1. La2IrIn8 (space group Cmmm), hafnium replacing lanthanum (Hf_La), 1 in 6: r²SCAN+SOC density of states within about 0.4 eV of the Fermi level 0.376 states/eV per atom